tetragonal strontium hafnium tin oxide (Sr2HfSnO6) in I4/m, In replacing Sn, site fraction 1/4 by PET-OMat-S (machine-learned potential) -> substitution energy 1.83 eV